Calculated properties

## gaseous FeF3⁻, quintet, anion of: iron trifluoride
ωB97X-D3(BJ) results
harmonic frequency 1 of 6 (lowest to highest): 139 1/cm
harmonic frequency 2 of 6 (lowest to highest): 146 1/cm
harmonic frequency 3 of 6 (lowest to highest): 170 1/cm
harmonic frequency 4 of 6 (lowest to highest): 502 1/cm
harmonic frequency 5 of 6 (lowest to highest): 550 1/cm
harmonic frequency 6 of 6 (lowest to highest): 551 1/cm